First-principles data

KCoO2 (space group I-42d); HSE06 hybrid DFT; maximum on-site magnetic moment 2.84 μB; magnetization 0.00 T